First-principles data

| Formula | Space group | Case | Method | Remark | Result |
|---|---|---|---|---|---|
| ScZr₃ | No. 25 | - | sX-LDA | doubtful: the average over energy may be far from the value at the Fermi level itself, and can even change the other way | density of states within about 0.2 eV of the Fermi level 0.708 states/eV per atom; mean Fermi velocity 3.101 10⁵ m/s |
| rock-salt scandium monoselenide | No. 225 | -2% biaxial strain parallel to (001) | LAK | - | density of states within about 0.2 eV of the Fermi level 0.597 states/eV per atom; mean Fermi velocity 6.651 10⁵ m/s; energy relative to the unstrained cell 14.10 meV/atom; mean in-plane stress, positive in tension -4.994 GPa |
| Hf4AlSnC2 | P-6m2 | - | r²SCAN | - | density of states within about 0.2 eV of the Fermi level 0.290 states/eV per atom |
| HfTiPd₂W₂ | No. 44 | +2.25% axial strain along [010] at fixed cross-section | r²SCAN | - | density of states within about 0.2 eV of the Fermi level 1.040 states/eV per atom; energy relative to the unstrained cell 8.835 meV/atom; uniaxial stress, positive in tension 6.825 GPa |
| hexagonal InFeO₃ | No. 194 | at p = 9 GPa | WC | not the ground state | density of states within about 0.2 eV of the Fermi level 0.560 states/eV per atom; spin polarisation near the Fermi level 34.43 %; largest spin moment on one atom 3.709 μB |
| Cr₂Ta₂C₃ | No. 12 | - | optB86b-vdW | - | density of states within about 0.2 eV of the Fermi level 0.487 states/eV per atom |
| ordered WGe₀.₅Si₁.₅ | No. 8 | - | GGA-PBEsol | - | density of states within about 0.2 eV of the Fermi level 0.111 states/eV per atom; shear modulus (Hill average) 187.8 GPa; Young's modulus (Hill average) 439.3 GPa; Drude plasma energy (mean over directions) 2.776 eV; resistivity times mean free path, ρλ (mean over directions) 44.57 10⁻¹⁶ Ω m²; Poisson's ratio (Hill average) 0.170 |
| MoSbBi | No. 139 | - | r²SCAN+D3(BJ) | - | density of states within about 0.2 eV of the Fermi level 0.501 states/eV per atom |
| Ni₅Al | No. 65 | under uniaxial strain of -3% in the [001] direction | DFT-LDA | - | density of states within about 0.2 eV of the Fermi level 1.187 states/eV per atom; spin polarisation near the Fermi level -42.72 %; largest spin moment on one atom 0.266 μB |
| ScZrSnC | No. 164 | - | r²SCAN | - | density of states within about 0.2 eV of the Fermi level 0.424 states/eV per atom |
| Lu2AsTe | R3m | - | GGA-PBEsol | - | density of states within about 0.2 eV of the Fermi level 0.447 states/eV per atom; mean Fermi velocity 4.329 10⁵ m/s; shear modulus (Hill average) 49.62 GPa; Young's modulus (Hill average) 122.9 GPa; elastic constant C11 131.6 GPa; elastic constant C12 45.67 GPa |
| IrAgZn4Si2 | P-6m2 | on the lattice of IrRhZn4Si2 | HSEsol | - | density of states within about 0.2 eV of the Fermi level 0.181 states/eV per atom |
| GeTe (germanium monotelluride) | No. 156 | - | r²SCAN+rVV10 | - | density of states within about 0.2 eV of the Fermi level 0.119 states/eV per atom |
| MoFe3Si2 | P4/mmm | -0.8% uniaxial strain along [001] | vdW-DF-C09 | - | density of states within about 0.2 eV of the Fermi level 0.545 states/eV per atom; energy relative to the unstrained cell 0.224 meV/atom; uniaxial stress, positive in tension -1.372 GPa |
| ZrWSe₃Te | No. 156 | at p = 4 GPa | optB88-vdW | - | density of states within about 0.2 eV of the Fermi level 0.497 states/eV per atom |
| Ti₂RuRh | No. 225 | - | GGA-PBEsol | - | density of states within about 0.2 eV of the Fermi level 0.898 states/eV per atom; mean Fermi velocity 3.290 10⁵ m/s; shear modulus (Hill average) 70.35 GPa; Young's modulus (Hill average) 190.8 GPa; elastic constant C11 293.5 GPa; elastic constant C12 185.0 GPa |
| BaEu₄Cd | No. 123 | in the unit cell of BaEu₄Y | r²SCAN | doubtful: it relaxed to a cell whose proportions differ from the given one's by over 8% | density of states within about 0.2 eV of the Fermi level 1.423 states/eV per atom; spin polarisation near the Fermi level 47.14 %; largest spin moment on one atom 7.484 μB |
| WIr₂Ni | No. 139 | - | HISS | - | density of states within about 0.2 eV of the Fermi level 0.437 states/eV per atom; mean Fermi velocity 5.731 10⁵ m/s |
| SrPdSi | P63/mmc | - | optB86b-vdW | - | density of states within about 0.2 eV of the Fermi level 0.946 states/eV per atom |
| CaZn₂La | No. 225 | - | OFR2 | - | density of states within about 0.2 eV of the Fermi level 0.707 states/eV per atom |
| TaV₂SiC₄ | No. 156 | under biaxial strain of +2% in the (10-10) plane, other dimensions fixed | GGA-PBEsol | - | density of states within about 0.2 eV of the Fermi level 0.634 states/eV per atom; energy relative to the unstrained cell 13.83 meV/atom; mean in-plane stress, positive in tension 9.106 GPa |
| ZrFe5O3 | P31m | on the lattice of ZrTi5O3 | PBEsol+SOC | - | density of states within about 0.2 eV of the Fermi level 0.728 states/eV per atom; largest spin moment on one atom 2.894 μB; largest orbital moment on one atom, in size 0.071 μB |
| Ir₂CoNi | No. 12 | under uniaxial strain of -0.75% in the [100] direction | BLYP | - | density of states within about 0.2 eV of the Fermi level 1.398 states/eV per atom; mean Fermi velocity 3.303 10⁵ m/s; spin polarisation near the Fermi level -15.13 %; largest spin moment on one atom 1.544 μB |
| HfNi₅ | No. 65 | +1.5% biaxial strain parallel to (100) | HISS | - | density of states within about 0.2 eV of the Fermi level 0.338 states/eV per atom; energy relative to the unstrained cell 4.372 meV/atom; mean in-plane stress, positive in tension 3.776 GPa |
| TaW5 | Cmmm | -3.6% uniaxial strain along [001] | r²SCAN | - | density of states within about 0.2 eV of the Fermi level 0.326 states/eV per atom; energy relative to the unstrained cell 24.14 meV/atom; uniaxial stress, positive in tension -13.43 GPa |
| Sc₆O | No. 162 | under uniaxial strain of -4.5% in the [0001] direction | optB88-vdW | - | density of states within about 0.2 eV of the Fermi level 1.381 states/eV per atom; energy relative to the unstrained cell 15.00 meV/atom; uniaxial stress, positive in tension -5.261 GPa |
| ZrTaSi | No. 189 | - | HSE | - | density of states within about 0.2 eV of the Fermi level 0.786 states/eV per atom |
| LaNi₄Zn₂ | No. 139 | - | GGA-PBEsol | - | density of states within about 0.2 eV of the Fermi level 0.711 states/eV per atom; shear modulus (Hill average) 45.19 GPa; Young's modulus (Hill average) 121.6 GPa; elastic constant C11 193.8 GPa; elastic constant C12 115.1 GPa; elastic constant C13 91.96 GPa |
| TiNbMoZn | No. 99 | - | GGA-PBEsol | - | density of states within about 0.2 eV of the Fermi level 0.846 states/eV per atom; mean Fermi velocity 2.878 10⁵ m/s; shear modulus (Hill average) 51.23 GPa; Young's modulus (Hill average) 139.4 GPa; elastic constant C11 254.7 GPa; elastic constant C12 152.7 GPa |
| Cu₂TiAs₂ | No. 164 | in the unit cell of Cu₂HfAs₂ | r²SCAN+D3(BJ)+SOC | - | density of states within about 0.2 eV of the Fermi level 0.261 states/eV per atom |
| LiAs3 | C2/m | - | r²SCAN | - | density of states within about 0.2 eV of the Fermi level 0.316 states/eV per atom; mean Fermi velocity 7.406 10⁵ m/s |
| PbGeTe₄ | No. 97 | +0.5% biaxial strain parallel to (001) | LDA+SOC | - | density of states within about 0.2 eV of the Fermi level 0.213 states/eV per atom |